At the MACE-MPA-0 (machine-learned potential) level, ZnNiLa2Sb4 [P-4m2] shows a wavenumber of the lowest-lying optical phonon at the Brillouin zone centre (negative if imaginary) of -38.95 cm^-1. According to PET-OMat-S (machine-learned potential), monoclinic Ga2S3 [Cc] has a wavenumber of the lowest-lying optical phonon at the Brillouin zone centre (negative if imaginary) of 77.47 cm^-1. According to PBE+D3(BJ), TaGaAs2Br2 [Pm] has a wavenumber of the lowest-lying optical phonon at the Brillouin zone centre (negative if imaginary) of 41.46 cm^-1. At the MACE-MPA-0 (machine-learned potential) level, Cd2CuAuSi2 [F222] shows a wavenumber of the lowest-lying optical phonon at the Brillouin zone centre (negative if imaginary) of 45.67 cm^-1. At the DFT (PBEsol) level, AlPO4 (aluminum phosphate) [I-4] (uniaxial strain ∥ [110]: +2.4%, transverse dimensions constant) shows a wavenumber of the lowest-lying optical phonon at the Brillouin zone centre (negative if imaginary) of 102.6 cm^-1. Measurements on unstrained GaN (P63mc) find an electronic permittivity of 5.5. Measurements on unstrained GaN (hexagonal, P63mc) find a refractive index of 2.33 (at 1240 nm, at 1 eV). According to DFT (PBEsol), hexagonal gallium nitride (constrained to the AlN lattice) has a wavenumber of the lowest-lying optical phonon at the Brillouin zone centre (negative if imaginary) of 130.0 cm^-1, a mean high-frequency relative permittivity of 5.437, a directionally averaged long-wavelength refractive index of 2.332 and a birefringence Δn (ne − no) of 0.019. At the DFT (PBEsol) level, TlBiSe2 (thallium bismuth selenide) [R-3m] (constrained to the TlBiS2 lattice) shows a wavenumber of the lowest-lying optical phonon at the Brillouin zone centre (negative if imaginary) of 58.53 cm^-1. In experiments on unstrained AlSb (F-43m), the refractive index is 3.2 (298 K). In experiments on unstrained AlSb (cubic, F-43m), the electronic permittivity is 10.24. At the DFT (PBEsol) level, wurtzite AlSb [P63mc] (-4.5% biaxial strain in the (0001) plane, other dimensions held) shows a wavenumber of the lowest-lying optical phonon at the Brillouin zone centre (negative if imaginary) of 32.96 cm^-1, a mean high-frequency relative permittivity of 11.35 and a directionally averaged long-wavelength refractive index of 3.369. At the DFT (PBEsol) level, MgNa2Se2 [Ibam] (uniaxial [001] strain of -1.2%) shows a wavenumber of the lowest-lying optical phonon at the Brillouin zone centre (negative if imaginary) of 48.26 cm^-1, a mean high-frequency relative permittivity of 4.434 and a directionally averaged long-wavelength refractive index of 2.106. According to rev-vdW-DF2, WMoS2Se2 [P-6m2] has a wavenumber of the lowest-lying optical phonon at the Brillouin zone centre (negative if imaginary) of 26.13 cm^-1. According to GFN1-xTB (tight binding), wurtzite indium nitride (+0.75% shear deformation between [11-20] and [0001]) has a wavenumber of the lowest-lying optical phonon at the Brillouin zone centre (negative if imaginary) of 67.76 cm^-1. According to DFT (PBE), WGeSi [I4mm] (+1.5% biaxial strain parallel to (001)) has a wavenumber of the lowest-lying optical phonon at the Brillouin zone centre (negative if imaginary) of 165.4 cm^-1. According to PET-OMat-S+D3(BJ) (machine-learned potential), Zn3Cd3STe5 [P3m1] has a wavenumber of the lowest-lying optical phonon at the Brillouin zone centre (negative if imaginary) of 20.09 cm^-1. At the optB88-vdW level, ZrTe2 (zirconium ditelluride) [P-3m1] shows a wavenumber of the lowest-lying optical phonon at the Brillouin zone centre (negative if imaginary) of 100.0 cm^-1. According to SevenNet-0 (machine-learned potential), ordered In0.2Ga0.8P0.6Sb0.4 [Cm] has a wavenumber of the lowest-lying optical phonon at the Brillouin zone centre (negative if imaginary) of 46.32 cm^-1. According to PET-OMat-S (machine-learned potential), TiCs4GeCl12 [R-3m] has a wavenumber of the lowest-lying optical phonon at the Brillouin zone centre (negative if imaginary) of 23.03 cm^-1. At the DFT (PBE) level, ordered Na0.5Li0.5TaO3 [R3] shows a wavenumber of the lowest-lying optical phonon at the Brillouin zone centre (negative if imaginary) of 121.1 cm^-1, a mean high-frequency relative permittivity of 4.976, a directionally averaged long-wavelength refractive index of 2.231 and a birefringence Δn (ne − no) of -0.004. According to MACE-MPA-0 (machine-learned potential), ordered GeZr0.5Ti0.5O3 [Fm-3m] has a wavenumber of the lowest-lying optical phonon at the Brillouin zone centre (negative if imaginary) of -250.5 cm^-1. At the DFT (PBE) level, CoNiSi4 [P4/mmm] shows a wavenumber of the lowest-lying optical phonon at the Brillouin zone centre (negative if imaginary) of 173.1 cm^-1. At the PBE+D3(BJ) level, SnTiS3Se [P3m1] (+1.6% biaxial strain parallel to (0001)) shows a wavenumber of the lowest-lying optical phonon at the Brillouin zone centre (negative if imaginary) of 31.58 cm^-1. At the DFT (LDA) level, ordered Ge0.75Si0.25 [P3m1] (+1.5% biaxial strain in (0001), no Poisson relaxation) shows a wavenumber of the lowest-lying optical phonon at the Brillouin zone centre (negative if imaginary) of 53.41 cm^-1. At the PBE+rVV10L level, CuAl [P4/mmm] shows a wavenumber of the lowest-lying optical phonon at the Brillouin zone centre (negative if imaginary) of 229.1 cm^-1. At the DFT (r2SCAN) level, AlAgCs2Cl6 [Fm-3m] shows a wavenumber of the lowest-lying optical phonon at the Brillouin zone centre (negative if imaginary) of 56.42 cm^-1. According to SevenNet-0 (machine-learned potential), ordered Sn0.125Si0.875C [Pm] has a wavenumber of the lowest-lying optical phonon at the Brillouin zone centre (negative if imaginary) of 118.2 cm^-1.